Simulation summary

Crystal & Space group & Case & Method & Remark & Result \\
\hline
scandium carbodiimide & C2/m, monoclinic & electrons & HSE06+SOC & - & Seebeck coefficient at 600 K (doping 1e+18 per cm³) -654 μV/K; Seebeck coefficient at 600 K (doping 1e+19 per cm³) -455 μV/K; Seebeck coefficient at 600 K (doping 1e+20 per cm³) -257 μV/K; Seebeck coefficient at 600 K (doping 1e+21 per cm³) -73 μV/K \\
indium sesquiselenide & Cc, monoclinic & - & r2SCAN and r2SCAN+rVV10 & signs depend on the cell's orientation & electrons' part of the Pockels coefficient (r33) -7.91 pm/V; electrons' part of the Pockels coefficient (r23) 3.12 pm/V; electrons' part of the Pockels coefficient (r21) -4.17 pm/V; electrons' part of the Pockels coefficient (r62) -4.10 pm/V; electrons' part of the Pockels coefficient (r42) 2.93 pm/V; electrons' part of the Pockels coefficient (r13) 2.16 pm/V \\
Ba1 O7 Sr2 Ti2 & I4/mmm, tetragonal & electrons & r2SCAN+SOC & - & Seebeck coefficient at 900 K (doping 1e+18 per cm³) -656 μV/K; Seebeck coefficient at 900 K (doping 1e+19 per cm³) -458 μV/K; Seebeck coefficient at 900 K (doping 1e+20 per cm³) -261 μV/K; Seebeck coefficient at 900 K (doping 1e+21 per cm³) -81 μV/K \\
beta-cerium disulfide & - & at a temperature of 600 K & r2SCAN meta-GGA & - & median free path (heat carriers) 10 nm; median speed (heat carriers) 2.5 km/s; median lifetime (heat carriers) 4.1 ps \\